{"compound": "NiCoRu2Ge4", "space_group": "#8", "method": "PET-OMat-S (machine-learned potential)", "softest optical mode frequency at q = 0 (negative if unstable) [cm⁻¹]": 88.46}